transition-state theory on PBE0-D3(BJ) run on gas-phase reaction GaH2(OtBu) → GaH + tBuOH (remark: not checked against measurements) finished: decadic logarithm of k∞ in s⁻¹ at a temperature of 200 °C = -10.8, decadic logarithm of k∞ in s⁻¹ at a temperature of 300 °C = -6.5, decadic logarithm of k∞ in s⁻¹ at a temperature of 400 °C = -3.5